Computed values

When Fr₄PtO₄ (francium platinum oxide) (space group I4/m, no. 87) is calculated with HSE06, the calculated band gap is 0.00 eV.
We ran HSE06 on Rb₃TeF₈ (space group I4̄2m, no. 121) and found that its calculated band gap is 1.40 eV.
When Sr₂AgZn₃ intermetallic (space group Fmmm, no. 69) is calculated with r²SCAN, the calculated band gap is 0.00 eV.
When C₉H₇ClO₂ (space group P2₁/c, no. 14) is calculated with HSE06, the calculated band gap is 5.77 eV.
We ran HSE06 on Rb₃Ca₂PuO₆ (rubidium calcium plutonium oxide) (space group C2/m, no. 12) and found that its calculated band gap is 3.16 eV.
When CaBiO₃ (calcium bismuth oxide) (space group C2/m, no. 12) is calculated with r²SCAN, the calculated band gap is 0.82 eV.
When NaCeTiO₄ (sodium cerium titanium oxide) (space group P4/nmm, no. 129) is calculated with HSE06, the calculated band gap is 1.82 eV.
When RhRuTaO₆ (rhodium ruthenium tantalum oxide) (space group P4₂nm, no. 102) is calculated with HSE06, the calculated band gap is 1.78 eV.
We ran r2SCAN+rVV10 on Rb₂PtAs₂S₆ (space group P3̄, no. 147) and found that its calculated band gap is 0.97 eV.
When Yb₂Co(SO₄)₂(TeO₃)₂ (space group P1̄, no. 2) is calculated with r2SCAN+U, the calculated band gap is 0.21 eV.
When BaPd₂InSb (barium palladium indium antimonide) (space group P4/nmm, no. 129) is calculated with HSE06, the calculated band gap is 0.00 eV.
We ran HSE06 on Rb2YPuO6 (space group Fm-3m) and found that its calculated band gap is 3.09 eV.
We ran HSE06 on Ca2MgTeO6 (space group C2/m) and found that its calculated band gap is 5.02 eV.
We ran HSE06 on Mg₂PtGe (magnesium platinum germanide) (space group P6₃/mmc, no. 194) and found that its calculated band gap is 0.00 eV.
We ran HSE06 on Cs₃PuO₄(OH)₂·H₂O (space group P2₁/c, no. 14) and found that its calculated band gap is 3.76 eV.
When Na3GdI3Br3 (space group R3) is calculated with HSE06, the calculated band gap is 4.22 eV.
When AgIn₄AlSe₈ (silver indium aluminum selenide) (space group P4̄2m, no. 111) is calculated with r2SCAN+rVV10, the calculated band gap is 0.80 eV.
When Y₂IrCu₂ intermetallic (space group C2/m, no. 12) is calculated with r²SCAN, the calculated band gap is 0.00 eV.
When BaIrP (barium iridium phosphide) (space group Cmce, no. 64) is calculated with HSE06, the calculated band gap is 0.00 eV.
We ran HSE06 on PtHI (space group Ama2, no. 40) and found that its calculated band gap is 2.12 eV.
We ran HSE06 on KNaS₂ (potassium sodium sulfide) (space group P6̄2m, no. 189) and found that its calculated band gap is 2.25 eV.
When Mn₄As₆S₃ (space group R3m, no. 160) is calculated with HSE06, the calculated band gap is 0.00 eV.
When C12H15NO2 (space group P21) is calculated with HSE06, the calculated band gap is 5.28 eV.
When NaTl2NpCl6 (space group C2/m) is calculated with r2SCAN+U, the calculated band gap is 2.47 eV.
We ran r²SCAN on GdRhIn₂ intermetallic (space group Cmcm, no. 63) and found that its calculated band gap is 0.00 eV.
When CaNi₂Fe(PO₄)₃ (space group Imma, no. 74) is calculated with HSE06, the calculated band gap is 3.42 eV.
We ran HSE06 on RbBa₂OsO₅ (rubidium barium osmium oxide) (space group Immm, no. 71) and found that its calculated band gap is 2.59 eV.
We ran HSE06 on K₂SeBr₂Cl₄ (space group I4/mmm, no. 139) and found that its calculated band gap is 2.55 eV.
We ran HSE06 on TlZn(SO₄)Cl (space group P2₁/c, no. 14) and found that its calculated band gap is 5.71 eV.
We ran r²SCAN on Ba2Ir2Ga5 (space group P4/mmm) and found that its calculated band gap is 0.00 eV.
We ran GW (G0W0@r2SCAN) on MgAl2O4 spinel (space group Fd-3m) and found that its calculated band gap is 8.74 eV.
We ran HSE06 on Na₃Sr₂TaS₆ (sodium strontium tantalum sulfide) (space group C2/m, no. 12) and found that its calculated band gap is 2.53 eV.